compound	symmetry	system	theory	volume per atom [A^3/atom]
Sr$_3$LaRuZnO$_8$	No. 38	+0.8% biaxial strain parallel to (100)	DFT-PBEsol	14